Cd2SSe (R3m) by DFT-PBE => average volume per atom 27.9 Å^3/atom
LaYLu2O6 (P4/mmm) by MACE-MPA-0 (machine-learned potential) => average volume per atom 14.9 Å^3/atom
GdTlSeTe (R3m) by DFT-PBE => average volume per atom 33.0 Å^3/atom
CuInP2Se6 (P-31c), biaxially strained by +1.5% in the (0001) plane by PBE+D3(BJ) => average volume per atom 23.2 Å^3/atom
tungsten molybdenum sulfide (WMo3S8) (Cm), -1% uniaxial deformation along [010] by vdW-DF-cx => average volume per atom 17.4 Å^3/atom
intermetallic VPtNi (Imm2), biaxially strained by -2.4% in the (010) plane by CHGNet 0.3.0 (machine-learned potential) => average volume per atom 13.0 Å^3/atom
Cr3GaO (Pm-3m), at 10 GPa by DFT-PBEsol => average volume per atom 10.4 Å^3/atom
MoSSe (P63mc) by PBE+D3(BJ) => average volume per atom 18.4 Å^3/atom